{"formula": "BaN3Cl", "sg": "P21/m", "case": "neutral N antisite on the Cl site, 30-atom cell, from the pure elements", "xc": "HSE", "E_f [eV]": 6.61}
{"formula": "ZnC", "sg": "P-3m1", "case": "neutral Zn vacancy, 36-atom cell", "xc": "r2SCAN+D3(BJ)", "density of states within about 0.4 eV of the Fermi energy [states/eV per atom]": 0.158}
{"formula": "Sr2AgBi", "sg": "Fm-3m", "xc": "GGA-PBEsol", "E_f [eV/atom]": -0.64}
{"formula": "Ti4AuGa3", "sg": "P4/mmm", "xc": "LDA", "density of states within about 0.4 eV of the Fermi energy [states/eV per atom]": 0.833}